{"compound": "m-zirconium oxide", "system": "complex of a La-on-Zr substitution and a Ta-on-Zr substitution (La_Zr–Ta_Zr), charge +1, spin 1/2, about C1 symmetry, nucleus: Zr with 7 O at 2.03 to 2.27 Å, 2.27 Å from the atom with the most spin", "method": "HSE06 hybrid DFT", "remark": "hardly checked against measurements for such a metal; a lower, rearranged state exists; the isotropic part lacks core polarization", "⁹¹Zr anisotropic hyperfine coupling constant b (A∥ = a + 2b) [MHz]": 0.32}
{"compound": "HZO", "space_group": "Pc", "system": "complex of a Ta-on-Hf substitution and a missing O atom (Ta_Hf–v_O), polar orthorhombic phase, Hf and Zr in alternate (001) planes, charge -2, spin 1/2, on the O site with 1 Hf and 2 Zr at a mean 2.11 Å, about C1 symmetry, nucleus: Zr with 6 O at 2.03 to 2.31 Å, 3.06 Å from the atom with the most spin", "method": "PBEsol on HSE06 geometries", "remark": "hardly checked against measurements for such a metal; the isotropic part lacks core polarization", "⁹¹Zr anisotropic hyperfine coupling constant b (A∥ = a + 2b) [MHz]": -6.45}